Simulation summary

According to PBE, Cs1 F2 Na1 in R-3m (remark: without LO-TO splitting) has a highest zone-center phonon of 254 cm⁻¹.
At the LDA level, Ga10 Pt2 Sc1 Y1 in Pmmm shows a formation energy of -0.6 eV per atom.